At the LDA level, A15 Nb3Te shows an incompressibility of 192 GPa. According to r2SCAN+rVV10, Fe3Co intermetallic (#123) has an incompressibility of 206 GPa. At the r2SCAN+U level, GdCu6O8I (#225) shows an incompressibility of 149 GPa. According to r2SCAN+rVV10, As2TeSe2 (#14) has an incompressibility of 21 GPa. At the r²SCAN level, PdSi7O16 (C2) shows an incompressibility of 37 GPa. At the r²SCAN level, MnSb2O6 (P-31m) shows an incompressibility of 131 GPa. At the r2SCAN+rVV10 level, Sc4As3Te (#65) shows an incompressibility of 88 GPa. According to r²SCAN, NaCd (Fd-3m) has an incompressibility of 26 GPa. At the r²SCAN level, Ho2Ir2Zn intermetallic (#71) shows an incompressibility of 134 GPa. At the r2SCAN+U level, Li4NpO5 (lithium neptunium oxide) (#87) shows an incompressibility of 91 GPa. At the r²SCAN level, Tl2HfTe3 (thallium hafnium telluride) (#11) shows an incompressibility of 24 GPa. According to r2SCAN+U, Li4Ti2V3O10 (lithium titanium vanadium oxide) (#2) has an incompressibility of 128 GPa. According to r²SCAN, Ti2Ta2C3 (C2/m) has an incompressibility of 235 GPa. According to r2SCAN+rVV10, Nd2AgSe (neodymium silver selenide) (#166) has an incompressibility of 68 GPa. At the r²SCAN level, Ta5Si3N (#193) shows an incompressibility of 241 GPa. According to r²SCAN, BaGaSiH (#156) has an incompressibility of 52 GPa. At the r²SCAN level, Al2SeO6 (#58) shows an incompressibility of 178 GPa. At the r2SCAN+rVV10 level, K3AuSe2 (potassium gold selenide) (#167) shows an incompressibility of 21 GPa. At the r2SCAN+rVV10 level, Tl3BS3 (#11) shows an incompressibility of 24 GPa. According to r²SCAN, MnNi6As (manganese nickel arsenide) (#225) has an incompressibility of 188 GPa. According to r²SCAN, Ca2VPt7P3 (calcium vanadium platinum phosphide) (#119) has an incompressibility of 165 GPa. According to r²SCAN, La18Mn8AgSb36 (lanthanum manganese silver antimonide) (#5) has an incompressibility of 58 GPa. According to r²SCAN, La3IrCd3 intermetallic (#148) has an incompressibility of 45 GPa. At the r²SCAN level, KU2O6 (Fm-3m) shows an incompressibility of 131 GPa.